Computed values

formula; symmetry; system; functional; remark; γ_surf [J m-2]
(100) tetragonal MoRh2Co surface; I4/mmm, #139; d_slab = 7.5 Å; PET-OMat-S (machine-learned potential); -; 2.55
(001) tetragonal Rh8Sn surface; I4/mmm, #139; d_slab = 7.7 Å; HSEsol; doubtful: it includes the strain energy of another functional's geometry; 2.53
(101) tetragonal Sr3Al2O6 surface; I4/mmm, #139; d_slab = 7.4 Å; r2SCAN+D4; -; 1.15
MnFe2Ni3; P4/nmm; (100) surface, 5.2 Å film; HSE06; doubtful: it includes the strain energy of another functional's geometry; 1.59
(101) tetragonal PtTe surface; P4_2/mmc, #131; d_slab = 10.2 Å; SevenNet-0 (machine-learned potential); -; 0.40
(100) trirutile Li2GeF6 surface; -; d_slab = 9.2 Å; PBEsol; -; 0.81
(10-10) rhombohedral LaY2ScIn4 surface; R-3m, #166; d_slab = 7.6 Å; r2SCAN+SOC; doubtful: it includes the strain energy of another functional's geometry; 0.97
(110) monoclinic NiVO4 surface; C2/c, #15; d_slab = 9.0 Å; r2SCAN; -; 0.76
(010) monoclinic Ba2Cu2HfS5 surface; C2/m, #12; d_slab = 5.8 Å; PBEsol; -; 0.77
Mg2ZrTi; P4mm; (110) surface, 10.5 Å film; EAM (force field); -; 1.02
(010) orthorhombic V3W2Mo3 surface; Immm, #71; d_slab = 10.9 Å; PBEsol; -; 3.18
(11-20) trigonal Mg2Ag3In surface; P-3m1, #164; d_slab = 7.0 Å; PBEsol; -; 0.88